Computed values

With DFT (r2SCAN), we obtain for the chromium nickel germanide Cr2Ni9Ge in P4/mmm a density of states at the Fermi level of 1.02 per eV per atom.
Calculations on C12H6O4S2 in P21/c with r2SCAN+rVV10 yield a principal EFG component V_zz at the S site of 18.6 ×10²¹ V/m², a η_Q(S) of 0.84, an absolute value of eQV_zz/h at the sulfur nucleus of 31.2 MHz and a maximum sulfur nuclear quadrupole resonance (NQR) frequency of 17.4 MHz.
With r2SCAN with spin–orbit coupling, we obtain for β-lithium ammonium sulfate in Pna21 a spin splitting of the valence band of 0.00 meV and an energy separation of the spin-split conduction bands of 0.00 meV.
With r2SCAN+rVV10, we obtain for Cs2HfI2Br4 in I4/mmm an electron DOS effective mass of 4.8 m_e, an effective DOS N_c (T = 300 K) of 2.6e+20 cm^-3, an energy separation between the two lowest conduction bands of 0.00 eV, a hole effective mass m_p* of 1.3 m_e, a hole DOS effective mass of 2.8 m_e and a valence-band effective DOS at room temperature of 1.2e+20 cm^-3.
Calculations on Mg2MnNi2 intermetallic in Immm with DFT (r2SCAN) yield a mean atomic volume of 15.2 Å3/atom.
Calculations on LiHfCoSn intermetallic in F-43m with r2SCAN with spin–orbit coupling yield a spin splitting of the valence band of 13 meV, a valence-band spin-splitting coefficient α of 0.13 eV Å, an energy separation of the spin-split conduction bands of 0.00 meV and a k-linear conduction-band spin-splitting coefficient of 0.06 eV Å.
With DFT (r2SCAN), we obtain for Ag3Au4Al2 intermetallic in C2/m an average Ag Bader charge of -0.05 e, an average Au Bader charge of -0.84 e and an average Al Bader charge of 1.76 e.
With DFT (r2SCAN), we obtain for the zirconium silicide Zr8Si in I4/mmm a density of states at the Fermi level of 0.88 per eV per atom.
Calculations on Sc4Cu3Ag in P4/mmm with DFT (r2SCAN) yield a (ρλ)_max (worst transport axis) of 12.5 ×10⁻¹⁶ Ω m².
With r2SCAN shifted to the HSE06 gap with spin–orbit coupling, we obtain for RbH2ICl8 in P-1 a refractive index in the long-wavelength limit of 2.02, an ion-clamped dielectric constant of 4.07, a n(589 nm) of 2.20, a long-wavelength Δn of 0.054, a Δn(589 nm) of 0.067 and an Abbe number of 5.0.
Calculations on Cs2PdI2Cl4 in I4/mmm with r2SCAN+rVV10 yield a formation enthalpy of -1.36 eV atom⁻¹.
Calculations on CuMn3Cr2(PO4)6 in P1 with r2SCAN+U yield a max. atomic-sphere spin moment m_s of 3.26 μ_B.